O-vacancy–2F complex near the interface of an amorphous HfO2 overlayer on monolayer MoS2, 1.1 Å from interface 1 on the amorphous HfO2 side by HSE06+D3(BJ) (remark: one site in one model; shallow levels aren't counted) -> stable charge state across the band gap of monolayer MoS2 0.00 e